First-principles data

Within r²SCAN, Bi2MgS4(3 1 -2) surface (space group C2/m, monoclinic) (outermost layer S, subsurface Bi, from the bulk band edges) is found to have an EA of 3.4 eV.